Simulation summary

crystal & symmetry & case & theory & remark & result \\
\hline
ordered GaTe$_{0.5}$Se$_{0.5}$ & - & 2D form, uniaxial strain ε$_{yy}$ = -1%, y in-plane and ⊥ shortest lattice vector & DFT-PBEsol & doubtful & ionization energy 5.3 eV \\
CdSbSe3 & C2/m & - & revPBE+D3(BJ) & - & theoretical min. direct gap 0.723 eV \\